1. Zn8NbZr2Hf (space group Cm, monoclinic): vdW-DF3-opt2 electronic density of states near the Fermi level (within about 0.4 eV) 0.907 states/eV per atom
2. Si5C (space group P-4m2), neutral Si vacancy (site 3 of 6), 48-atom cell: GFN1-xTB (tight binding) electronic density of states near the Fermi level (within about 0.4 eV) 0.194 states/eV per atom
3. Pt3SSe2Te3 (space group Cm), neutral Se-on-Te antisite (site 1 of 3), 27-atom cell: r2SCAN+rVV10 electronic density of states near the Fermi level (within about 0.4 eV) 0.267 states/eV per atom
4. Sn3Ge3Si (space group Cm, monoclinic), neutral tin monovacancy (site 4 of 6), 42-atom cell: rev-vdW-DF2 (remark: doubtful) electronic density of states near the Fermi level (within about 0.4 eV) 0.202 states/eV per atom
5. Mg5Si3 (space group Fmmm, orthorhombic), silicon-site arsenic (5-fold site), 1 in 12: PBEsol electronic density of states near the Fermi level (within about 0.4 eV) 0.333 states/eV per atom
6. GaAu3Mg4 (space group P4/mmm, tetragonal), gallium-site zinc, 1 in 4: r2SCAN (remark: doubtful) electronic density of states near the Fermi level (within about 0.4 eV) 0.245 states/eV per atom
7. Mg6CoSn2 (space group P-62m), Au substituting for Mg (13-fold site), 1 in 18: PBEsol electronic density of states near the Fermi level (within about 0.4 eV) 0.474 states/eV per atom
8. MgAu5Ag2 (space group C2/m), Zn substituting for Mg, 1 in 4: vdW-DF electronic density of states near the Fermi level (within about 0.4 eV) 0.267 states/eV per atom
9. A15 SnTa3, tin-site cobalt, 6.25% Co: HSE06 electronic density of states near the Fermi level (within about 0.4 eV) 0.747 states/eV per atom
10. Cu3Au8 (space group C2/m, monoclinic): r2SCAN electronic density of states near the Fermi level (within about 0.4 eV) 0.281 states/eV per atom
11. Pd6Y2PS7 (space group R3, rhombohedral), far pair: PBEsol electronic density of states near the Fermi level (within about 0.4 eV) 0.257 states/eV per atom
12. SrMgCu2Si2 (space group P-3m1), neutral H interstitial, 24-atom cell: r2SCAN-L electronic density of states near the Fermi level (within about 0.4 eV) 0.360 states/eV per atom
13. rocksalt hafnium monoboride: PBEsol electronic density of states near the Fermi level (within about 0.4 eV) 0.583 states/eV per atom
14. InAg2Sr5 (space group Fmmm, orthorhombic): r2SCAN electronic density of states near the Fermi level (within about 0.4 eV) 0.730 states/eV per atom
15. PtCaP (space group P-3m1, trigonal): HSE06 (remark: doubtful) electronic density of states near the Fermi level (within about 0.4 eV) 0.455 states/eV per atom
16. Ir3NiB3 (space group R-3): BEEF-vdW electronic density of states near the Fermi level (within about 0.4 eV) 0.383 states/eV per atom
17. Ga4RhLaSiGe (space group P4mm, tetragonal): HSE06 electronic density of states near the Fermi level (within about 0.4 eV) 0.265 states/eV per atom, Hill shear modulus 37.65 GPa, Hill-averaged Young's modulus 100.0 GPa, highest Γ-point phonon frequency of the simulation cell 383.9 cm-1, mixing energy relative to LaRhGa4Si2 and LaRhGa4Ge2 in the P4/mmm structure -0.370 meV/atom, Poisson's ratio from the Hill-averaged bulk and shear moduli 0.328
18. Sn2Rh (space group Fm-3m, cubic), tin-site bismuth, 1 in 16: PBEsol electronic density of states near the Fermi level (within about 0.4 eV) 0.380 states/eV per atom
19. Al2PtRhLa (space group P4/nmm, tetragonal), neutral lanthanum monovacancy, 30-atom cell: MS-B86bl electronic density of states near the Fermi level (within about 0.4 eV) 0.521 states/eV per atom
20. MoWTi2S8 (space group Imm2, orthorhombic): HSE06+D3(BJ) (remark: doubtful: the average over energy may be far from the value at the Fermi level itself, and can even change the other way) electronic density of states near the Fermi level (within about 0.4 eV) 0.173 states/eV per atom
21. Rh12Ce4Si (space group Im-3m, cubic), neutral cerium monovacancy, 34-atom cell: r2SCAN electronic density of states near the Fermi level (within about 0.4 eV) 0.994 states/eV per atom
22. Co3IrGa4 (space group Pmmm): r2SCAN electronic density of states near the Fermi level (within about 0.4 eV) 0.431 states/eV per atom, electron spin polarization in an energy window around E_F 7.89 %, Hill shear modulus 80.21 GPa, Hill-averaged Young's modulus 211.3 GPa, maximum local spin moment 0.760 μ_B, Poisson's ratio from the Hill-averaged bulk and shear moduli 0.317
23. TiZr7N8 (space group P4/mmm, tetragonal), neutral zirconium monovacancy (site 2 of 3), 32-atom cell: PBEsol electronic density of states near the Fermi level (within about 0.4 eV) 0.341 states/eV per atom
24. B2 cobalt monoaluminide, cobalt-site rhodium, 1 in 16: PBEsol electronic density of states near the Fermi level (within about 0.4 eV) 0.470 states/eV per atom
25. PdPt2IrSi4 (space group Pm, monoclinic), silicon-site germanium (site 4 of 4), 12.5% Ge: PBEsol electronic density of states near the Fermi level (within about 0.4 eV) 0.238 states/eV per atom
26. PdLaSiGe (space group Amm2, orthorhombic): PBEsol electronic density of states near the Fermi level (within about 0.4 eV) 0.413 states/eV per atom, mixing energy relative to LaPdGe2 and LaPdSi2 in the Cmcm structure 9.579 meV/atom
27. ScHfIr2 (space group P4/mmm), Fe substituting for Ir, 1 in 16: TM electronic density of states near the Fermi level (within about 0.4 eV) 0.475 states/eV per atom
28. Al4CuTi (space group I4/mmm, tetragonal): vdW-DF-cx electronic density of states near the Fermi level (within about 0.4 eV) 0.804 states/eV per atom
29. NiPt2Co3Si3 (space group P3m1, trigonal), silicon-site indium (next to 7 Co and 1 Pt), 1 in 12: PBEsol electronic density of states near the Fermi level (within about 0.4 eV) 0.847 states/eV per atom
30. YNi2GeP (space group I4mm), neutral P interstitial, 25-atom cell: PBEsol electronic density of states near the Fermi level (within about 0.4 eV) 0.413 states/eV per atom
31. LiCaSi2 (space group Pnma), Mg substituting for Li, 25% Mg: LDA electronic density of states near the Fermi level (within about 0.4 eV) 0.262 states/eV per atom
32. AlZnIr2 (space group P4/mmm, tetragonal), neutral aluminum on the zinc site, 32-atom cell: r2SCAN electronic density of states near the Fermi level (within about 0.4 eV) 0.226 states/eV per atom